the reaction RuH2(PF3)4(g) + 1/2 O2(g) → Ru(s) + 4 PF3(g) + H2O(g) | CCSD(T) with measured sublimation enthalpies | reaction enthalpy at 298 K -0.24 eV
the reaction Ti(N(CH3)2)3Cp(g) + 2 SiH3N(CH3)2(g) → TiSi2(s) + 5 CH3NCH2(g) + 5/2 C2H4(g) + 3 H2(g) | ωB97M(2) with measured sublimation enthalpies and rev-vdW-DF2's formation energy of the solid (remark: the same calculation in ωB97M-V missed its lab check) | reaction enthalpy at 298 K 6.15 eV
reaction Ni(iPr-dad)2(g) + 3 AlH3(N(CH3)3)(g) → NiAl3(s) + 4 CH3CH(CH3)NCH2(g) + 3 N(CH3)3(g) + 5/2 H2(g), iPr-dad: 1,4-diisopropyl-1,4-diazabutadiene | ωB97M-V with measured sublimation enthalpies and rev-vdW-DF2's formation energy of the solid (remark: this method missed its lab check) | reaction enthalpy at 298 K -0.90 eV
reaction Rh(CH2CHCH2)3(g) + 21/2 H2(g) → Rh(s) + 9 CH4(g) | ωB97M-V with measured sublimation enthalpies (remark: this method missed its lab check) | reaction enthalpy at 298 K -10.42 eV
the reaction PtCl2(CO)2(g) + 3 SiH2Cl2(g) → PtSi(s) + 2 SiCl4(g) + 2 CO(g) + 3 H2(g) | ωB97M-V with measured sublimation enthalpies and rev-vdW-DF2's formation energy of the solid (remark: this method missed its lab check) | reaction enthalpy at 298 K -3.18 eV
reaction Ir(acac)(CO)2(g) + 1/2 SiH4(g) → Ir(s) + 1/2 SiH3OC(CH3)(CHC(CH3)(O))(g) + 2 CHCOH(g) + 1/2 CO2(g), acac: acetylacetonate | ωB97M-V with measured sublimation enthalpies (remark: this method missed its lab check) | reaction enthalpy at 298 K 4.52 eV
decomposition of MoBr4(g) into Mo(s) and 2 Br2(g) | ωB97M-V with measured sublimation enthalpies (remark: this method missed its lab check) | reaction enthalpy at 298 K 1.85 eV
reaction Ti(N(CH3)2)3Cp(g) + 13/2 [AlH(CH3)2]2(g) → Al3Ti(s) + Al(CH3)2Cp(g) + 9 Al(CH3)3(g) + 3 HCN(g) + 19/2 H2(g) | ωB97M(2) with measured sublimation enthalpies and rev-vdW-DF2's formation energy of the solid (remark: the same calculation in ωB97M-V missed its lab check) | reaction enthalpy at 298 K 8.68 eV
reaction Nb(N(CH3)2)5(g) + 2 SiH3CH3(g) → NbSi2(s) + 5 CH3NCH2(g) + 9/2 H2(g) + 2 CH4(g) | ωB97M(2) with measured sublimation enthalpies and rev-vdW-DF2's formation energy of the solid (remark: the same calculation in ωB97M-V missed its lab check) | reaction enthalpy at 298 K 3.16 eV
the reaction Ta(CH3O)5(g) + 2 SiH2Cl2(g) → TaSi2(s) + 5 CO(g) + 15/2 H2(g) + 4 HCl(g) | CCSD(T) with measured sublimation enthalpies and rev-vdW-DF2's formation energy of the solid | reaction enthalpy at 298 K 9.91 eV
reaction Ru(tmm)(CO)3(g) + 20/3 [Al(CH3)2Cl]2(g) + 4/3 H2(g) → RuAl2(s) + 14/3 AlH(CH3)2(g) + 20/3 Al(CH3)Cl2(g) + 2 C2H2(g) + 3 CO(g) + 32/3 CH3(g), tmm: trimethylenemethane | CCSD(T) with measured sublimation enthalpies and rev-vdW-DF2's formation energy of the solid | reaction enthalpy at 298 K 33.36 eV
reaction 5 MoO2Br2(g) + 8 SiCl4(g) + 21 H2(g) → Mo5Si3(s) + 5 SiBr2Cl2(g) + 22 HCl(g) + 10 H2O(g) | ωB97M-V with measured sublimation enthalpies and rev-vdW-DF2's formation energy of the solid (remark: this method missed its lab check) | reaction enthalpy at 298 K 1.13 eV
the reaction RuCl2(CO)3(g) + 4 [AlH(CH3)2]2(g) → RuAl6(s) + 2 AlCl(g) + 3 CO(g) + 4 H2(g) + 16 CH3(g) | ωB97M-V with measured sublimation enthalpies and rev-vdW-DF2's formation energy of the solid (remark: this method missed its lab check) | reaction enthalpy at 298 K 29.88 eV
reaction MoCl4(g) + Si3H8(g) → MoSi2(s) + SiCl4(g) + 4 H2(g) | ωB97M(2) with measured sublimation enthalpies and rev-vdW-DF2's formation energy of the solid (remark: the same calculation in ωB97M-V missed its lab check) | reaction enthalpy at 298 K -5.62 eV
reaction Ni(tmeda)Cl2(g) + 5/2 AlH(CH3)2(g) → NiAl(s) + 5/6 Al(CH3)3(g) + 2/3 AlCl3(g) + tmeda(g) + 5/2 CH4(g), tmeda: tetramethylethylenediamine | ωB97M-V with measured sublimation enthalpies and rev-vdW-DF2's formation energy of the solid (remark: this method missed its lab check) | reaction enthalpy at 298 K -4.65 eV
the reaction 31 Ni(tmeda)Cl2(g) + 12 SiCl4(g) + 55 H2(g) → Ni31Si12(s) + 31 tmeda(g) + 110 HCl(g), tmeda: tetramethylethylenediamine | ωB97M(2) with measured sublimation enthalpies and rev-vdW-DF2's formation energy of the solid (remark: the same calculation in ωB97M-V missed its lab check) | reaction enthalpy at 298 K 59.47 eV
the reaction CoH(PF3)4(g) + Al(CH3)3(g) → CoAl(s) + 4 PF3(g) + C2H6(g) + CH4(g) | ωB97M-V with measured sublimation enthalpies and rev-vdW-DF2's formation energy of the solid (remark: this method missed its lab check) | reaction enthalpy at 298 K -1.38 eV
reaction IrCp(CO)2(g) + AlI3(g) + 1/2 H2(g) → IrAl(s) + CpH(g) + 2 CO(g) + 3/2 I2(g) | CCSD(T) with measured sublimation enthalpies and rev-vdW-DF2's formation energy of the solid | reaction enthalpy at 298 K 2.26 eV
the reaction 1/3 [CuCl]3(g) + 1/3 NH3(g) → Cu(s) + 1/6 N2(g) + HCl(g) | ωB97M(2) with measured sublimation enthalpies (remark: the same calculation in ωB97M-V missed its lab check) | reaction enthalpy at 298 K 0.28 eV
reaction Co(iPr-dad)2(g) + Si2H6(g) → CoSi2(s) + 8/3 CH3CCH(g) + 2 CH3CN(g) + C2H4(g) + 2 HCN(g) + 23/3 H2(g), iPr-dad: 1,4-diisopropyl-1,4-diazabutadiene | ωB97M(2) with measured sublimation enthalpies and rev-vdW-DF2's formation energy of the solid (remark: the same calculation in ωB97M-V missed its lab check) | reaction enthalpy at 298 K 8.41 eV
gas-to-solid reaction forming one WSi2(s) from WBr5(g) and 9/2 SiH3CH3(g), with 5/2 SiBr2(g), 27/4 H2(g) and 9/2 CH3(g) as by-products | ωB97M(2) with measured sublimation enthalpies and rev-vdW-DF2's formation energy of the solid (remark: the same calculation in ωB97M-V missed its lab check) | reaction enthalpy at 298 K 8.87 eV
reaction 3 Rh(acac)3(g) + 4 SiH3CH3(g) → Rh3Si4(s) + 9 CH3CCH(g) + 35/4 CH2CO(g) + 9/2 CO(g) + 12 H2(g) + 19/4 H2O(g), acac: acetylacetonate | ωB97M(2) with measured sublimation enthalpies and rev-vdW-DF2's formation energy of the solid (remark: the same calculation in ωB97M-V missed its lab check) | reaction enthalpy at 298 K 27.26 eV
reaction 5 Al(C2H5)3(g) + TaI5(g) → Ta(s) + 5 Al(C2H5)2I(g) + 5/2 C2H4(g) + 5/2 C2H6(g) | CCSD(T) with measured sublimation enthalpies | reaction enthalpy at 298 K -2.50 eV